Computed values

crystal  space group  system  method  remark  result
monoclinic Sc6Bi2SbS3  C2/m, no. 12  [010] axis strained uniaxially by +0.8%  MACE-MPA-0 (machine-learned potential)  -  lowest optical phonon at the zone centre (negative if imaginary) 66.77 cm⁻¹
orthorhombic Si4GeSn3  Cmm2, no. 35  -  LDA  -  lowest optical phonon at the zone centre (negative if imaginary) 60.01 cm⁻¹
orthorhombic Ba2HfTiRh2Sb4  C222, no. 21  -  PET-OMAD-S (machine-learned potential)  -  lowest optical phonon at the zone centre (negative if imaginary) 41.39 cm⁻¹
tetragonal Ti4Pt4In2BiSb  I-4, no. 82  [110] axis strained uniaxially by +4.5%  PBEsol  -  lowest optical phonon at the zone centre (negative if imaginary) 66.79 cm⁻¹
hexagonal ZrAuZn4  P6/mmm, no. 191  (11-20) plane strained biaxially by +1.6%  PET-MAD-S 1.6 (machine-learned potential)  -  lowest optical phonon at the zone centre (negative if imaginary) 66.97 cm⁻¹
alpha-HfNBr  -  -  r2SCAN+D3(BJ)  -  lowest optical phonon at the zone centre (negative if imaginary) 61.73 cm⁻¹; mean lattice thermal conductivity at 300 K 11.05 W/(m K); mean lattice thermal conductivity at 300 K with a single isotope of each element 11.19 W/(m K)
tetragonal MgHg4Se4Te  I-4m2, no. 119  (001) in-plane biaxial strain of +3.6%, no out-of-plane cell relaxation  PET-OMat-S (machine-learned potential)  -  lowest optical phonon at the zone centre (negative if imaginary) 22.51 cm⁻¹
orthorhombic TiCuB  Cmcm, no. 63  -  PET-OMAD-S (machine-learned potential)  -  lowest optical phonon at the zone centre (negative if imaginary) 173.6 cm⁻¹
high-pressure clinoenstatite (MgSiO3)  C2/c  at 2 GPa  r2SCAN  -  lowest optical phonon at the zone centre (negative if imaginary) 171.6 cm⁻¹
tetragonal Hg2Mg2Se3Te  P-4m2, no. 115  (100) in-plane biaxial strain of +1.6%, no out-of-plane cell relaxation  LDA  doubtful: differences from other cells or methods may come from unequal k-meshes, smearings or other settings  lowest optical phonon at the zone centre (negative if imaginary) 20.41 cm⁻¹
Sr2Au  Pnnm  +1.2% biaxial strain in the (010) plane  PET-MAD-S 1.6 (machine-learned potential)  -  lowest optical phonon at the zone centre (negative if imaginary) 31.19 cm⁻¹
tetragonal Au5Ni  P4/mmm, no. 123  with the lattice vectors of Pt5Ni  PET-OMat-S (machine-learned potential)  -  lowest optical phonon at the zone centre (negative if imaginary) 51.47 cm⁻¹